Computed values

Calculations on Ba$_3$O(TeO$_3$)$_2$ in C2/c with r2SCAN yield a density of 5.09 g/cm3, an energy above the lowest-energy combination of other phases of 77 meV/atom and an atomisation energy per atom of 4.73 eV/atom. Calculations on HgAlSiO₅H in Pnma with r2SCAN yield a G of 72 GPa and an elastic modulus (E) of 184 GPa. Calculations on the La-Ni-Sn compound LaNi$_4$Sn$_2$ in I4/mcm with r2SCAN yield a bulk modulus K of 127 GPa. Calculations on W28Mo3N48 in P31m with r2SCAN yield a cell volume per atom of 11.0 A^3/atom. Calculations on lead tin oxide (PbSn$_3$O$_8$) in P$\bar{4}$2$_1$m with r2SCAN yield a cell volume per atom of 12.6 A^3/atom. With HSE06, we obtain for Sb3O4F7 in P21/m a computed minimum direct band gap of 3.52 eV and a computed E$_g$^SOC of 3.20 eV. With r2SCAN, we obtain for Ti7TaN8 in Fm-3m an E$_{form}$ of -1.85 eV/atom. Calculations on Fe$_2$(SeO$_3$)$_2$(SeO$_4$) in P$\bar{1}$ with r2SCAN+U yield a largest atomic magnetic moment of 3.97 Bohr magnetons, a saturation magnetization of 0.00 T and a ferromagnetic stabilization energy relative to the lowest competing magnetic order of -24 meV per magnetic atom. Calculations on scandium zirconium nitride (Sc$_3$ZrN) in R3m with r2SCAN yield a cell volume per atom of 19.1 A^3/atom. With PBEsol, we obtain for Ti5Ga2 in P21/m a density of 5.70 g/cm3, an energy above the lowest-energy combination of other phases of 29 meV/atom and a total density of states (TDOS) at E$_F$ of 0.77 per eV per atom. Calculations on the (40$\bar{4}$1) face of titanium tantalum nitride (TiTa$_3$N$_4$) in P$\bar{6}$m2 with r2SCAN yield an E$_{surf}$ of 2.74 J m-2. Calculations on K3NaHf2Te6 in C2/m with the study of doping limits (r2SCAN+rVV10, against HSE06's band edges) yield an E$_F$ − E$_V$ at the p-type doping limit of 0.01 eV and an E$_C$ − E$_F$ at the n-type doping limit of -0.04 eV.